Simulation summary

compound & symmetry & case & theory & remark & result \\
\hline
NbAl3 & I4/mmm & interstitial P, most stable site, P next to 5 Al and 3 Nb, host Al displaced off the lattice sites, P taken from PH3 with release of H2 & PBEsol on rescaled r2SCAN geometries & not checked against measurements & solution energy E_sol excluding zero-point energy 3.79 eV; energy of dissolution (r2SCAN ZPVE included) 3.63 eV \\
Ni1 Si2 & Fm-3m & Hf at the Si position, chemical potentials bounded by the elemental phases or spontaneous vacancy formation, competing compounds not considered & r2SCAN meta-GGA & not checked against measurements & defect formation energy of dissolved Hf, Ni-rich chemical potentials, bulk Hf reference -0.02 eV; defect formation energy of dissolved Hf, Si-rich chemical potentials, bulk Hf reference 0.15 eV \\
C1 N1 Ti2 & I4_1/amd & Os at the C position, atomically ordered alloy & RPBE on r2SCAN geometries & not checked against measurements & solution energy of Os relative to bulk Os and diamond 7.53 eV \\
Ir atom dissolved interstitially in amorphous Y2Si2O7 & - & charge 0 e, most stable site in each amorphous cell, cell-averaged & PBEsol on r2SCAN geometries & not checked against measurements; a learned potential made the glass; the glass settled further in some cells & dissolution energy relative to bulk Ir 4.26 eV; E_sol (ref. free Ir atom) -4.11 eV \\